Calculated properties

the bimolecular oxidative-addition reaction between Pt(CH3)2(CO)2(g) and CH3CH2I(g) producing Pt(C2H5)(CH3)2I(CO)2(g) was studied in ωB97X-D3(BJ), where its Pt partial charge in the first reactant (Hirshfeld scheme) equals 0.27 e, its R_C–I (reacting bond in reactant 2) equals 2.13 angstrom, its C–I Mayer bond order in the second reactant (reacting bond) equals 1.03 and its Hirshfeld charge q(C) at the reaction centre of the second reactant equals -0.08 e.